{"compound": "In2S2Se", "system": "2D sheet", "method": "r2SCAN+SOC", "conduction band minimum below the vacuum level [eV]": 5.81}
{"compound": "MgCu2GeSe4", "space_group": "I-42m", "system": "(100) surface, 8.6 Å film", "method": "BEEF-vdW", "conduction band minimum below the vacuum level [eV]": 4.77}
{"compound": "CsKAgSb", "space_group": "Ama2", "system": "(110) face, 5.1 Å slab", "method": "r2SCAN+D3(BJ)", "conduction band minimum below the vacuum level [eV]": 1.86}
{"compound": "In2GaAlSe6", "space_group": "C2/c", "system": "(001) face, 10.5 Å slab", "method": "DFT (PBEsol)", "conduction band minimum below the vacuum level [eV]": 4.69}
{"compound": "NaPrTiO4", "space_group": "P4/nmm", "system": "(100) surface, 3.7 Å film", "method": "hybrid DFT (HSE06)", "conduction band minimum below the vacuum level [eV]": 1.54}
{"compound": "SnGe3S2Se2", "space_group": "R3m", "system": "(11-20) face, 9.8 Å slab", "method": "HSEsol", "conduction band minimum below the vacuum level [eV]": 3.98}
{"compound": "Li4ZnN2", "space_group": "R-3m", "system": "(11-20) surface, 5.4 Å film", "method": "hybrid DFT (HSE06)", "conduction band minimum below the vacuum level [eV]": 2.38}
{"compound": "NaFeGe2O6", "space_group": "C2/c", "system": "(110) face, 13.1 Å slab", "method": "DFT (r2SCAN)", "remark": "not the ground state", "conduction band minimum below the vacuum level [eV]": 5.17}
{"compound": "InGa3P3As", "space_group": "R3m", "system": "(11-20) face, 9.9 Å slab", "method": "r2SCAN+D4", "conduction band minimum below the vacuum level [eV]": 4.18}
{"compound": "gallium tantalate", "space_group": "Pnc2", "system": "(110) face, 8.5 Å slab", "method": "hybrid DFT (HSE06)", "conduction band minimum below the vacuum level [eV]": 4.40}
{"compound": "NaRuBi2O6", "space_group": "P21/c", "system": "(001) face, 8.0 Å slab", "method": "hybrid DFT (HSE06)", "remark": "not the ground state", "conduction band minimum below the vacuum level [eV]": 3.41}
{"compound": "Pb2HgS2I2", "space_group": "C2/m", "system": "(010) face, 11.1 Å slab", "method": "TM", "conduction band minimum below the vacuum level [eV]": 3.49}